Calculated properties

I + Os system (two neutral atoms in free space), lowest state found, E(AB) − E(A) − E(B)
functional: scalar-relativistic Hartree-Fock
remark: not checked against measurements; lacks spin-orbit coupling, which matters here
interatomic potential energy U(r) at r = 2 Å: 3.492 eV
interatomic potential energy U(r) at r = 2.2 Å: 0.314 eV
interatomic potential energy U(r) at r = 2.4 Å: -1.259 eV

AlN(0001) with 75% of the surface Al atoms terminated by NH2 and 25% by NH3, after replacement of 1.0 NH2/nm² with F, 1.00 nm² surface cell
functional: r2SCAN+rVV10
remark: the polar slab has an unscreened field
no. of broken back bonds (whole cell): 0.0

Pt_4 on clean tetragonal W2N(001) (β-Mo2N structure), lowest-energy isomer identified, without surface reaction
functional: PBEsol
remark: the same calculation in r2SCAN+rVV10 missed its lab check; rests on an intact structure that is metastable against reacting with the surface; the program warned about an electronic state; the surface is metastable, as it has a lower form
average binding energy per atom of the supported cluster, free-atom reference (positive = bound): 6.65 eV

amorphous InGaZnO4 of low density (5.53 g/cm³), Zn atom (bonded to 4 O; 3.68 Å from the defect) at interstitial H (charge +1; as a hydroxyl; nearest metals In at 2.5 Å, Zn at 2.6 Å, Zn at 2.8 Å, Ga at 2.9 Å and Zn at 3.2 Å)
functional: r2SCAN
remark: not checked against measurements; a learned potential made the glass; without the cell's charged background, about 0.2 eV higher per unit of positive charge; with the core hole its sign may differ
Zn 1s XPS binding energy shift (initial-state approximation) referenced to the mean of all Zn sites in the defect-free film: -0.03 eV
initial-state Zn 1s core-level binding energy shift relative to the same atom in the defect-free structure: -0.14 eV

TaN (P-6m2), Cu migration by the vacancy mechanism, on Ta's site, paired with a vacancy of Ta
functional: r2SCAN
remark: not checked against measurements
vacancy–solute binding energy, positive for attraction: 0.72 eV

monoclinic ZrO2(-111), hydroxylated (4.5 bridging OH per nm²), reaction O-H* + Si(nPr)(OMe)3 → O-Si(nPr)(OMe)2* + MeOH (Si(nPr)(OMe)3 = trimethoxy(propyl)silane), 1.33 nm² supercell
functional: r2SCAN+rVV10
bond distance of the new Si-O bond in the final state: 1.76 Å

CHCC adsorbed on Ru(10-15)
functional: RPBE//rev-vdW-DF2
remark: the same calculation in rev-vdW-DF2 missed its lab check
ΔE_form (ref. CH4(g) and H2(g)): 3.96 eV

a-SiO2 (4.1 OH/nm²), reaction O-H* + SiH3(NiPr2) → O-SiH2(NiPr2)* + H2 (first ligand exchange), 1.45 nm² supercell
functional: r2SCAN+rVV10
remark: one patch of a glass that a learned potential made
product bond length r(Si–O) for the newly formed bond: 1.67 Å

Pt_6 on clean β-Si3N4(0001), unreacted with the surface
functional: rev-vdW-DF2
remark: the same calculation in r2SCAN+rVV10 missed its lab check; the surface is metastable, as it has a lower form; the flat form isn't level
energy of the heaped or upright form less the flat-lying form: 1.15 eV

m-hafnia, Ni_Hf center, total magnetization (μB): 1 for q = +1, 2 for q = 0
functional: r2SCAN + one-dimensional multiphonon theory with HSE06 coupling
remark: the same atoms are lower as another defect; the spin is unsure; a lower electronic state was found; the host also self-traps holes; such values missed their lab check badly, and real capture can be far faster
direct NMP hole capture cross section, 300 K, charge state 0: 4.3e-16 cm²

a Si dangling bond (backed by three C) near the interface of SiO2 on the polar faces of 4H-SiC, 0.8 Å into the 4H-SiC from interface 1, the Si face, (0001), of 4H-SiC against SiO2, total charge 0, reaction: Si• + NH3 → Si-NH2 + H
functional: r2SCAN
remark: one path at one site in one model; an end point may not be fully relaxed; more than one step, with one saddle converged; not checked against measurements
activation energy for the reverse reaction, Ea,r: 0.40 eV

wurtzite AlN with Be on 12.5% of the cation sites and Si on 12.5% of the cation sites, stress-free, one quasi-random Al36Be6Si6N48 cell
functional: HSE06
c-axis longitudinal acoustic velocity with piezoelectric stiffening: 10.96 km/s